Calculated properties

Task: estimate the r2SCAN result for cleavage through a sheet of Cu on Ru sites in the (0001) plane of Ru (space group P63/mmc) (5.26 Cu per nm² or 1 per 3 primitive cells of the plane, neutral cell, cut between atomic planes 2.13 Å apart).
Answer: traction (at a rigid opening of 2.2 Å) 6.45 GPa

Q: What does r2SCAN give for brittle cleavage along a (100) sheet of Ru solutes occupying Cu lattice sites in copper (Cu) (space group Fm-3m, No. 225) (Ru coverage 3.92 atoms nm⁻² or 1 per 4 primitive 1×1 cells, no net cell charge, cleavage through a 1.79 Å interlayer gap)?
A: The traction (at a rigid opening of 2.2 Å) is 4.97 GPa.

Task: estimate the r2SCAN result for brittle cleavage along a (111) sheet of V solutes occupying Rh lattice sites in rhodium (Rh) (space group Fm-3m, No. 225) (V coverage 4.0 atoms nm⁻² or 1 per 4 primitive 1×1 cells, no net cell charge, cleavage through a 2.19 Å interlayer gap) (remark: r2SCAN probably overstates the clean faces' magnetism).
Answer: traction (at a rigid opening of 0.25 Å) 30.5 GPa, traction (at a rigid opening of 0.45 Å) 35.7 GPa, traction (at a rigid opening of 0.65 Å) 34.2 GPa, traction (at a rigid opening of 0.9 Å) 28.6 GPa, traction (at a rigid opening of 1.4 Å) 16.5 GPa and traction (at a rigid opening of 2.2 Å) 5.52 GPa

Q: What does PBEsol give for brittle cleavage along a (0001) sheet of Cr solutes occupying Co lattice sites in cobalt (Co) (space group P6$_3$/mmc, No. 194) (Cr coverage 4.78 atoms nm⁻² or 1 per 4 primitive 1×1 cells, no net cell charge, cleavage through a 1.98 Å interlayer gap)?
A: The traction (at a rigid opening of 0.25 Å) is 29.2 GPa, the traction (at a rigid opening of 0.45 Å) is 36.0 GPa, the traction (at a rigid opening of 0.55 Å) is 36.5 GPa, the traction (at a rigid opening of 0.65 Å) is 36.0 GPa, the traction (at a rigid opening of 0.9 Å) is 31.4 GPa and the traction (at a rigid opening of 1.4 Å) is 19.6 GPa.

Q: What does r2SCAN give for cleavage on the (11-20) plane of TiB2 (space group P6/mmm) (AlB2-type structure, cut between atomic planes 1.51 Å apart, with Ti and B outermost on both sides)?
A: The traction (at a rigid opening of 0.15 Å) is 37.9 GPa, the traction (at a rigid opening of 0.3 Å) is 58.4 GPa, the traction (at a rigid opening of 0.45 Å) is 67.2 GPa, the traction (at a rigid opening of 0.55 Å) is 68.6 GPa, the traction (at a rigid opening of 0.6 Å) is 68.3 GPa and the traction (at a rigid opening of 0.8 Å) is 62.9 GPa.

Task: estimate the r2SCAN result for decohesion between adjacent (100) planes in silica (SiO$_2$) (space group P4$_2$/mnm, No. 136) (rutile structure, cleaved between atomic layers 0.47 Å apart, both surfaces O-terminated).
Answer: traction (at a rigid opening of 1.4 Å) 12.1 GPa, traction (at a rigid opening of 1.9 Å) 5.29 GPa, traction (at a rigid opening of 2.6 Å) 1.95 GPa and traction (at a rigid opening of 3.6 Å) 0.48 GPa

Task: estimate the r2SCAN result for cleavage through a sheet of Zn on Al sites in the (10-10) plane of AlN (space group P63mc) (wurtzite structure, 1.62 Zn per nm² or 1 per 4 primitive cells of the plane, neutral cell, cut between atomic planes 1.79 Å apart, with Al and N outermost on both sides).
Answer: traction (at a rigid opening of 0.25 Å) 36.2 GPa, traction (at a rigid opening of 0.45 Å) 42.0 GPa, traction (at a rigid opening of 0.65 Å) 39.7 GPa, traction (at a rigid opening of 0.9 Å) 32.5 GPa, traction (at a rigid opening of 1.4 Å) 17.8 GPa and traction (at a rigid opening of 2.2 Å) 5.67 GPa

Task: estimate the r2SCAN result for brittle cleavage along a (111) sheet of Cd solutes occupying Ir lattice sites in iridium (Ir) (space group Fm-3m, No. 225) (Cd coverage 3.91 atoms nm⁻² or 1 per 4 primitive 1×1 cells, no net cell charge, cleavage through a 2.22 Å interlayer gap).
Answer: traction (at a rigid opening of 0.25 Å) 32.2 GPa, traction (at a rigid opening of 0.45 Å) 37.3 GPa, traction (at a rigid opening of 0.65 Å) 34.4 GPa, traction (at a rigid opening of 0.9 Å) 27.2 GPa, traction (at a rigid opening of 1.4 Å) 14.0 GPa and traction (at a rigid opening of 2.2 Å) 4.20 GPa